Computed values

AuS (P6<sub>3</sub>mc), (10-10) surface plane, 9.9 Å thick / DFT (LDA) (remark: doubtful: it includes the strain energy of another functional's geometry) / surface formation energy: 0.3 J/m2
Zn<sub>5</sub>S<sub>2</sub>Se<sub>2</sub>Te (Imm2), (100) surface plane, 6.0 Å thick / optB88-vdW (remark: doubtful: it includes the strain energy of another functional's geometry) / surface formation energy: 0.5 J/m2
rock-salt PbSe, (001) surface plane, 12.2 Å thick / PET-OMat-S (machine-learned potential) / surface formation energy: 0.1 J/m2
PdAuSn<sub>2</sub> (P-3m1), (10-10) surface plane, 7.3 Å thick / SevenNet-l3i5 (machine-learned potential) / surface formation energy: 0.5 J/m2